Calculated properties

We ran r²SCAN+rVV10 on the (1 1 -1) surface plane of Rb4Hf3S14 (C2/c, No. 15) and found that its E_surf is 0.2 J/m2.
When Sr2Ag3Al (Cm) is calculated with r²SCAN, the theoretical density is 5.74 g/cm³, the ΔE vs. competing phases is 20 meV atom⁻¹, the E_coh is 2.90 eV/atom and the electronic DOS g(EF) is 0.62 per eV per atom.
When fcc Ca (Fm-3m, No. 225) is calculated with phonons alone in r²SCAN, at 300 K, the electron mean free path λ at room temperature (r2SCAN) is 21.8 nm.
When LaPtI (P2_13, No. 198) is calculated with r²SCAN, the volume is 32 Å³ per atom.